{"compound": "Ac3GeSe2(105) surface", "space_group": "Immm", "method": "DFT (r2SCAN)", "work function [eV]": 2.5}
{"compound": "FeGaCrO4", "space_group": "P4122", "method": "DFT (r2SCAN)", "remark": "the magnetic order is undecided", "largest atomic moment [μB]": 3.27, "magnetisation [T]": 0.16, "lead of parallel spins over the best other order [meV per magnetic atom]": -44}
{"compound": "B2C2Y(001) surface", "space_group": "Pbam", "method": "DFT (r2SCAN)", "work function [eV]": 2.9}
{"compound": "FeVO4 (iron vanadate)", "space_group": "P-1", "method": "r2SCAN+U", "net moment [μB/atom]": 0.0}
{"compound": "AgCuPt2", "space_group": "R-3m", "method": "DFT (r2SCAN)", "shear modulus [GPa]": 67, "Young's modulus [GPa]": 181}
{"compound": "F6Mg2Zn", "space_group": "P42/mnm", "method": "DFT (r2SCAN)", "shear modulus [GPa]": 49, "Young's modulus [GPa]": 127}
{"compound": "BiO3Ra", "space_group": "Pm-3m", "method": "r2SCAN+rVV10", "net moment [μB/atom]": 0.0}
{"compound": "Sc2ZrO", "space_group": "Cmmm", "system": "(110) surface", "method": "DFT (r2SCAN)", "work function [eV]": 3.5}
{"compound": "AlCa2Hg", "space_group": "Fm-3m", "method": "DFT (r2SCAN)", "net moment [μB/atom]": 0.0}
{"compound": "CoGa2N3", "space_group": "P-4m2", "method": "DFT (r2SCAN)", "largest atomic moment [μB]": 1.53, "magnetisation [T]": 0.00, "size of the spin polarisation at Fermi level [%]": 0.00, "lead of parallel spins over the best other order [meV per magnetic atom]": -84}
{"compound": "Ni2GeTe", "space_group": "R3m", "system": "(10-11) surface, slab: large", "method": "DFT (r2SCAN)", "adsorption energy of F by r2SCAN [eV]": -0.67}
{"compound": "Sm4(HO2)(SeO4)4(OH)3·4H2O", "space_group": "P1", "method": "hybrid DFT (HSE06)", "remark": "4f levels left out", "calculated band gap [eV]": 4.6}